Formula; Space group; System; Method; Result
SrWₓCr₁₋ₓO₄ (x = 0.75); I4₁/a, #88; randomly mixed alloy; r2SCAN meta-GGA; "energy of mixing 4.1 meV/atom; ΔH_mix/[x(1 − x)] 0.131 eV per shared site; ρ 5.77 g cm⁻³; (V − V_Vegard)/V_Vegard 0.3 %"
Mn0.25Ta0.75CoGe; Pnma; random alloy; r2SCAN meta-GGA; "energy of mixing 33.2 meV/atom; ΔH_mix/[x(1 − x)] 0.532 eV per shared site; net spin magnetization 0.45 μ_B/atom; ρ 11.3 g cm⁻³; (V − V_Vegard)/V_Vegard 1.4 %"
CdₓGe₁₋ₓSe (x = 0.864); P6₃mc, #186; randomly mixed alloy; r²SCAN+rVV10; "energy of mixing 25.5 meV/atom; ΔH_mix/[x(1 − x)] 0.433 eV per shared site; ρ 5.46 g cm⁻³; (V − V_Vegard)/V_Vegard -0.6 %"
Ti0.5Zr0.5S3; P21/m; random alloy; r²SCAN+rVV10; "energy of mixing 8.8 meV/atom; ΔH_mix/[x(1 − x)] 0.140 eV per shared site; ρ 3.47 g cm⁻³; (V − V_Vegard)/V_Vegard 0.5 %"
LuₓBi₁₋ₓVO₄ (x = 0.125); I4₁/amd, #141; randomly mixed alloy; r2SCAN meta-GGA; "energy of mixing 2.8 meV/atom; ΔH_mix/[x(1 − x)] 0.155 eV per shared site; ρ 6.27 g cm⁻³; (V − V_Vegard)/V_Vegard 0.0 %"
Ta₁.₂₅V₃.₇₅Ge₃; I4/mcm, #140; randomly mixed alloy; r2SCAN meta-GGA; "energy of mixing 22.4 meV/atom; ΔH_mix/[x(1 − x)] 0.191 eV per shared site; net spin magnetization 0.00 μ_B/atom; ρ 9.04 g cm⁻³; (V − V_Vegard)/V_Vegard 0.7 %"
Nb₃Te₀.₅Pb₀.₅; Pm-3n, #223; randomly mixed alloy; r2SCAN meta-GGA; "energy of mixing -32.1 meV/atom; ΔH_mix/[x(1 − x)] -0.514 eV per shared site; net spin magnetization 0.00 μ_B/atom; ρ 9.91 g cm⁻³; (V − V_Vegard)/V_Vegard -0.1 %"
Hf(S₁₋ₓSeₓ)₂ (x = 0.3705); P-3m1, #164; randomly mixed alloy; r²SCAN+rVV10; "energy of mixing 2.7 meV/atom; ΔH_mix/[x(1 − x)] 0.017 eV per shared site; ρ 6.52 g cm⁻³; (V − V_Vegard)/V_Vegard 0.6 %"